First-principles data

formula; symmetry; theory; mean distance from the Ag site to its 12 nearest neighbours [Å]
AgAl5Ti2; P2, monoclinic; DFT-PBEsol; 2.828